NbSn2S3Se3 (R3, No. 146) | PBEsol+DMFT | computed electronic band gap: 0.0 eV
Cs2SeO3 (P321, No. 150) | GW (G₀W₀@r²SCAN) | computed electronic band gap: 6.6 eV
In6AlAs5Sb2 (R3m, No. 160), in the unit cell of In6AlP5Sb2 | AM05 | computed electronic band gap: 0.0 eV
NaGaS2 (I-42d, No. 122) | HSE06 | computed electronic band gap: 3.8 eV
Ti2WPt3 (P3m1, No. 156), at 3 GPa | PBEsol | computed electronic band gap: 0.0 eV
ZnPbO3 (R32, No. 155), R32 configuration, 71% heteroatomic pairs | HSE06 | computed electronic band gap: 1.3 eV
PtBr2 (Pa-3, No. 205), in the unit cell of PdBr2 | r2SCAN | computed electronic band gap: 0.0 eV
CaAl2Te4 (I422, No. 97), +1% biaxial strain parallel to (110) | r2SCAN | computed electronic band gap: 1.8 eV
Co3Fe3Cu2 (Cmmm, No. 65) | HSE06 (remark: doubtful: the cell isn't fully relaxed) | computed electronic band gap: 0.0 eV
PdCoAu6 (I4/mmm, No. 139) | WC | computed electronic band gap: 0.0 eV
La2Ni4Sb2CN (C2/m, No. 12) | HSE06 | computed electronic band gap: 0.0 eV
Hf6ZrTiN2 (I4/mmm) | HSE06 | computed electronic band gap: 0.0 eV
Ru3Ni2Cu (P4mm, No. 99), -1.5% biaxial strain parallel to (001) | LDA | computed electronic band gap: 0.0 eV
TaGe (Cmmm, No. 65) | MS2 | computed electronic band gap: 0.0 eV
Cd2Hg2SeTe3 (P1, No. 1) | PBEsol | computed electronic band gap: 0.0 eV
Rb3SbBr6 (Fm-3m, No. 225) | HSE06@PBE | computed electronic band gap: 3.6 eV